Calculated properties

Formula; System; Functional; Remark; Result
(2×1)-reconstructed Si(100) surface with each dimer atom capped by one F; "surface Si atom (bonded to 3 Si, and to N of the adsorbate; 1.4 Å below the adsorbate-free surface's top heavy atom) beside reacted Ti(NMe2)4 (split into C6H18FN3Ti (with F from the slab, with no bond to the surface) and C2H6N (on Si)), coverage 0.85 per nm²"; r2SCAN on r2SCAN+rVV10 geometries; other products may be lower; "Bader charge on Si in the ground state 1.05 e; net Bader charge of the core-ionized silicon atom, core-hole charge included -0.14 e"
(0001) surface of β-Si₃N₄ with NH₂ and NH coverages of 6.0 and 6.0 nm⁻²; "Si atom (in C4H12N2Si; bonded to 2 N, and to N of the surface) of the adsorbed product of the step N-SiH(NMe2)2* + H → N-Si(NMe2)2* + H2 (earlier: SiH(NMe2)3 binds at N-H and loses NMe2 as HNMe2), coverage 0.67 per nm²"; r2SCAN on r2SCAN+rVV10 geometries; the product may have lower forms; "Bader charge on Si in the ground state 2.29 e; net Bader charge of the core-ionized silicon atom, core-hole charge included 2.20 e; m_spin at the Si site (ground state) 0.24 μB; Si local spin moment in the core-ionized state 0.20 μB; adsorbate's uptake of Bader electrons in response to core ionisation (overstates the charge transfer) 0.45"